Computed values

According to r2SCAN+DMFT at 600 K with a fixed double counting, paramagnetic, with an assumed rate for phonons, Mn2Fe4Ga2C in P4/mmm has a DMFT resistivity at 600 K of 147 micro-ohm cm and a paramagnetic DMFT Seebeck coefficient at 600 K of 4 μV K⁻¹.
According to r²SCAN, rhombohedral ordered Mg0.5Cd0.5O in R-3m, rhombohedral has a largest principal value of the r2SCAN BTE lattice thermal conductivity tensor at 300 K of 9.04 W/m·K.
According to HSE06 with spin-orbit coupling where it matters, at 300 K, monoclinic AgZnGaS3 in Cm, monoclinic has a HSE06 hole DOS mass of 2.27 m_0.
According to HSE06, arsenopyrite-type FeSbS has a calculated direct band gap of 1.66 eV.